## La$_{2}$CuGaO$_{6}$ (P2$_{1}$/c, no. 14), kelvin: 600
PBEsol+DMFT on the frontier bands at 600 K, paramagnetic results
computed electronic gap of the paramagnetic phase from dynamical mean-field theory applied to the frontier bands: 1.8 eV
persistent local magnetic moment along one axis in the paramagnetic state (frontier-band DMFT): 2 μB
instantaneous local magnetic moment along one axis from DMFT on the frontier bands: 1.98 μB